Calculated properties

Q: What does r2SCAN meta-GGA give for huntite-type gadolinium gallium borate?
A: The avg. Bader charge (Gd) is 2.26 e, the avg. Bader charge (Ga) is 2.09 e, the avg. Bader charge (B) is 2.43 e and the avg. Bader charge (O) is -1.52 e.